DFT (PBEsol) run on amorphous SiO2 surface carrying 4.1 × 10¹⁴ OH/cm², band of the Si-O stretch of OH bonded to Si (mixed with the bend of OH bonded to Si; motion of the slab's own bonds; the lower in wavenumber of 2 such; one mode per cell) at the reacting site after the step O-H* + O-Ru(EtCp)* → (O)2Ru* + EtCpH (earlier: Ru(EtCp)(dmpd) binds at O-H and loses dmpd as Hdmpd; dmpd = 2,4-dimethylpentadienyl), in-plane cell area of 1.5 nm² (remark: not checked against measurements; one small patch, and a learned potential made the glass; the product may have lower forms) finished: infrared intensity (per cell, field normal to the surface) = 15 km/mol